crystal & theory & remark & result \\
\hline
melt-quenched amorphous Mg0.38Si0.35Sc0.27Ox & a learned potential & - & mass per unit volume 2.997 g/cc; atom density 81.583 atoms/nm³; mean coordination of the cations 4.839 \\
melt-quenched amorphous Al0.47Si0.33Sr0.2Ox & r2SCAN+rVV10 & a learned potential made the glass & density (d) 3.028 g/cc; elastic modulus 79.334 GPa; average cation coordination 4.610; bond length (mean) 1.970 Å; ΔEf -3.185 eV per atom \\
melt-quenched amorphous zirconium silicon oxide (Si/(Zr+Si) = 0.36) & r2SCAN+rVV10 & a learned potential made the glass & mass per unit volume 4.37 g/cc \\
melt-quenched amorphous InGeAlOx (In:Ge:Al = 77:15:8) & r2SCAN+rVV10 & a learned potential made the glass & density (d) 6.317 g/cc; elastic modulus 104.765 GPa; average cation coordination 5.396; bond length (mean) 2.092 Å; ΔEf -1.904 eV per atom \\
melt-quenched amorphous Al0.58B0.23Si0.19Ox & r2SCAN+rVV10 & a learned potential made the glass & mass per unit volume 2.65 g/cc \\
melt-quenched amorphous Al-O-N (N/(N+O) = 0.43) & r2SCAN+rVV10 & a learned potential made the glass & mass per unit volume 3.12 g/cc \\
amorphous Hf50Zr34Al16 oxynitride with 23% N & r2SCAN+rVV10 & a learned potential made the glass & mass per unit volume 7.47 g/cc \\
melt-quenched amorphous Hf-Zr-Al-O-N (cation ratio Hf:Zr:Al = 40:36:24, N/(N+O) = 0.08) & r2SCAN+rVV10 & a learned potential made the glass & density (d) 6.790 g/cc; elastic modulus 153.740 GPa; average cation coordination 6.032; bond length (mean) 2.072 Å; ΔEf -3.411 eV per atom \\
melt-quenched amorphous Hf0.52Al0.48Ox & r2SCAN+rVV10 & a learned potential made the glass & mass per unit volume 7.00 g/cc \\
melt-quenched amorphous zirconium silicon hafnium oxide (Si/(Zr+Si+Hf) = 0.26, Hf/(Zr+Si+Hf) = 0.17) & r2SCAN+rVV10 & a learned potential made the glass & mass per unit volume 5.38 g/cc \\
melt-quenched amorphous Hf0.55Y0.36Al0.09Ox & r2SCAN+rVV10 & a learned potential made the glass & mass per unit volume 7.53 g/cc \\
amorphous Co63Nb20Ta10Fe7 & r²SCAN & a learned potential made the glass; some cells are partly ordered & mass per unit volume 9.95 g/cc \\
melt-quenched amorphous Hf0.52Zr0.24Ta0.15Al0.09Ox & r2SCAN+rVV10 & a learned potential made the glass & mass per unit volume 7.86 g/cc \\
melt-quenched amorphous Hf0.54Si0.33Al0.13Ox & r2SCAN+rVV10 & a learned potential made the glass & mass per unit volume 5.97 g/cc \\
melt-quenched amorphous Hf0.5Si0.3Zr0.13La0.07Ox & r2SCAN+rVV10 & a learned potential made the glass & density (d) 6.668 g/cc; elastic modulus 124.359 GPa; average cation coordination 5.792; bond length (mean) 2.061 Å; ΔEf -3.483 eV per atom \\
melt-quenched amorphous Ge–Sb–Se (16 at.% Ge, 24 at.% Sb and 60 at.% Se) & a learned potential & - & mass per unit volume 4.751 g/cc; atom density 32.426 atoms/nm³; average number of nearest neighbors per atom 2.674 \\